Simulation summary

formula & system & method & remark & VBM depth below vacuum [eV] \\
\hline
MoTe$_{2}$ & two-dimensional crystal, two monolayers stacked with a 180° twist, tellurium above tellurium & rev-vdW-DF2 & - & 5.10 \\
InTe & two-dimensional crystal, parallel-stacked bilayer with Te in the hollow position & HSE & doubtful & 5.31 \\
InS & two-dimensional crystal, two monolayers stacked with a 180° twist, sulfur above sulfur & HSE & - & 6.72 \\
Bi$_{2}$Te$_{2}$Se & two-dimensional crystal, bilayer, 0° twist, Te atop Te & rSCAN & - & 5.40 \\
Ga$_{2}$TeSe & two-dimensional crystal, bilayer, 180° twist, Te above a hollow site & HSE & doubtful & 5.81 \\
WSSe & two-dimensional crystal, parallel-stacked bilayer with Se in the hollow position & PBE+D3(BJ) & doubtful & 5.63 \\
MoSSe & two-dimensional crystal, bilayer, 180° twist, S above a hollow site & rev-vdW-DF2 & doubtful & 4.76 \\
CdBr$_{2}$ & two-dimensional crystal, 2L, parallel, top-layer Br over bottom-layer Cd & LDA & - & 7.23 \\
SnS$_{2}$ & two-dimensional crystal & r2SCAN+D3(BJ) & - & 7.07 \\
PtSe$_{2}$ & two-dimensional crystal, 180°-twisted bilayer with Se directly above non-interfacial Se & PBE+rVV10L & doubtful & 4.95 \\
Zn$_{2}$PBr & two-dimensional crystal, bilayer, 0° twist, Br atop Br & PBE+D3(BJ) & doubtful & 4.29 \\
Zn$_{2}$PI & two-dimensional crystal, 2L, θ = 180°, I atop P & PBE+D3(BJ) & doubtful & 4.43 \\